r2SCAN gives N3 Ti4 Zn2 (space group No. 164) a mass density of 5.76 g cm⁻³, a decomposition energy (negative if stable) of 53 meV/atom, a cohesive energy of the solid of 5.35 eV/atom and a Fermi-level density of states of 0.45 per eV per atom.

VASP (PBEsol with hybrid band edges) predicts that Tl-doped SnS (10^16.3 cm⁻³) grown at 400 °C with an anion share of 1 (remark: an upper limit) has a log₁₀(compensating charge density/cm⁻³) of 12.